Computed values

[optB88-vdW] CsF₅RbSb (space group Amm2), -0.8% biaxial strain in the (100) plane: cell volume per atom = 20.2 Å³ per atom
[DFT (PBEsol)] In₂Ir (space group Fm3̄m): Debye temperature from elastic constants = 216.0 K
[DFT-LDA] HfPtZn₂ (space group F4̄3m): softest optical mode frequency at q = 0 (negative if unstable) = 114.5 cm-1
[HSE06@PBE] rock salt OSr (space group Fm3̄m): calculated E_gap = 5.02 eV; vs lab value: band gap 5.7 eV
[r2SCAN meta-GGA] Cu₂HfMg (space group P4/mmm): in-plane ρ_0 × λ (⊥ c) = 9.490 10⁻¹⁶ Ω m², (ρλ)_c = 10.51 10⁻¹⁶ Ω m²
[r2SCAN meta-GGA] Au₄ScY₃ (space group P4/mmm): formation energy = -0.92 eV atom⁻¹
[HSE06 hybrid DFT] CuMnZn₆ (space group P4/mmm), +1% biaxial strain in the (001) plane: cell volume per atom = 14.5 Å³ per atom
[DFT (PBEsol)] Cd3PBr2Cl (space group Pm): speed of sound (shear waves, polycrystal) = 1.259 km s⁻¹, Debye temperature from elastic constants = 132.1 K
[DFT (PBEsol)] HfNb₈Ti (space group Cmmm), +3% biaxial strain in the (010) plane: cell volume per atom = 18.0 Å³ per atom
[PET-OMat-S (machine-learned potential)] ZrNiCuAl (space group F-43m): softest optical mode frequency at q = 0 (negative if unstable) = 120.9 cm-1
[DFT (PBEsol)] CaGeSeTe (space group P2/m): cell volume per atom = 26.4 Å³ per atom
[DFT (PBEsol)] Al₄As₂PSb (space group R3m): average electron effective mass = 0.33 m_e
[HSE06+D3(BJ)] ZrSn2S3Se3 (space group P3m1): cell volume per atom = 23.0 Å³ per atom
[r2SCAN meta-GGA] Pd₅Ti₃ (space group P4/mmm), +1.5% biaxial strain in the (001) plane: N(E) within ~0.2 eV of E_F = 0.596 states/eV per atom, strain-induced change in total energy = 5.529 meV per atom, average in-plane stress (tensile positive) = 3.881 GPa
[DFT-LDA] BiGeSeTe₂ (space group C2), +0.5% biaxial strain in the (001) plane: strain-induced change in total energy = 0.304 meV per atom, average in-plane stress (tensile positive) = 0.341 GPa
[PET-OMat-S (machine-learned potential)] AgGeTi₆ (space group P6̄m2): elastic stiffness coefficient c44 = 47.06 GPa, VRH Poisson's ratio = 0.330, longitudinal sound speed in the polycrystalline material = 5.505 km s⁻¹, speed of sound (shear waves, polycrystal) = 2.771 km s⁻¹, Debye temperature from elastic constants = 362.3 K
[r2SCAN+rVV10] Ca2V2O7 (space group P-1) (remark: doubtful: the cell isn't fully relaxed): cell volume per atom = 13.0 Å³ per atom
[r2SCAN meta-GGA] N₄Sc₃Zr (space group Cmmm): electron-phonon coupling constant λ = 0.284, electron mean free path (EMFP) at room temperature = 15.90 nm
[DFT (PBEsol)] CaPdAs (space group P-6m2): in-plane ρ_0 × λ (⊥ c) = 12.01 10⁻¹⁶ Ω m², (ρλ)_c = 17.31 10⁻¹⁶ Ω m²
[r2SCAN meta-GGA] Al₅BN₆ (space group P31m), +2% uniaxial strain along [0001] (remark: without LO-TO splitting): highest-frequency Γ mode without LO–TO splitting = 811 cm-1
[DFT (PBEsol)] Ge₂HfO₈Ti (space group I4̄), at 2 GPa (remark: without LO-TO splitting): highest-frequency Γ mode without LO–TO splitting = 785 cm-1
[PET-MAD-S 1.6 (machine-learned potential)] KLa₂NbO₆ (space group C2/m), -2% biaxial strain in the (001) plane (remark: without LO-TO splitting): highest-frequency Γ mode without LO–TO splitting = 762 cm-1
[N12] GaInSe₂Te₂Zn (space group C2): average electron effective mass = 0.11 m_e
[HSE06 hybrid DFT] CuIn₂PS₂ (space group I4̄m2): average electron effective mass = 0.12 m_e